Computed values

According to the Boltzmann equation for a metal (on r2SCAN's electron-phonon coupling, with PBEsol's spin-orbit correction), Ti2Ir6B in Fm-3m, no. 225 has a conduction-electron mean free path at room temperature calculated with r2SCAN plus any correction for spin-orbit interaction of 7.9 nm, an intrinsic (phonon-limited) resistivity ρ at room temperature of 19.32 micro-ohm cm, a line resistivity at 8 nm linewidth and 300 K (square cross-section, r2SCAN with any spin-orbit coupling correction) of 36.5 micro-ohm cm, a τ_Drude (300 K, r2SCAN, SOC-corrected where applicable) of 14.4 fs, a resistivity anisotropy ρ_max/ρ_min (r2SCAN, with any spin-orbit correction) of 1.00 and a ρph(300 K) along the best-conducting direction (r2SCAN, SOC-corrected where applicable) of 19.32 micro-ohm cm.
At the the Boltzmann equation for a metal (on r2SCAN's electron-phonon coupling, with PBEsol's spin-orbit correction) level, BaPt3Si in P4mm shows a conduction-electron mean free path at room temperature calculated with r2SCAN plus any correction for spin-orbit interaction of 24.9 nm, an intrinsic (phonon-limited) resistivity ρ at room temperature of 16.97 micro-ohm cm, a line resistivity at 8 nm linewidth and 300 K (square cross-section, r2SCAN with any spin-orbit coupling correction) of 45.3 micro-ohm cm, a τ_Drude (300 K, r2SCAN, SOC-corrected where applicable) of 29.1 fs, a resistivity anisotropy ρ_max/ρ_min (r2SCAN, with any spin-orbit correction) of 1.30 and a ρph(300 K) along the best-conducting direction (r2SCAN, SOC-corrected where applicable) of 14.35 micro-ohm cm.
According to phonons alone in r2SCAN, at 300 K, LiHo4Al3 in I4/mmm, no. 139 has a conduction-electron mean free path at room temperature calculated with r2SCAN plus any correction for spin-orbit interaction of 9.3 nm and a r2SCAN electron-phonon resistivity at room temperature, SOC-corrected where applicable of 60.98 micro-ohm cm.
At the the Boltzmann equation for a metal (on r2SCAN's electron-phonon coupling, with PBEsol's spin-orbit correction) level, ThMg16Al12 in I-43m, no. 217 shows a conduction-electron mean free path at room temperature calculated with r2SCAN plus any correction for spin-orbit interaction of 7.8 nm, an intrinsic (phonon-limited) resistivity ρ at room temperature of 31.18 micro-ohm cm, a line resistivity at 8 nm linewidth and 300 K (square cross-section, r2SCAN with any spin-orbit coupling correction) of 53.4 micro-ohm cm, a τ_Drude (300 K, r2SCAN, SOC-corrected where applicable) of 10.5 fs, a resistivity anisotropy ρ_max/ρ_min (r2SCAN, with any spin-orbit correction) of 1.00 and a ρph(300 K) along the best-conducting direction (r2SCAN, SOC-corrected where applicable) of 31.18 micro-ohm cm.